First-principles data

Compound & System & Functional & Remark & Ionisation energy [eV] \\
\hline
GeBi$_{2}$S$_{4}$ & sheet & DFT-r2SCAN & doubtful & 6.3 \\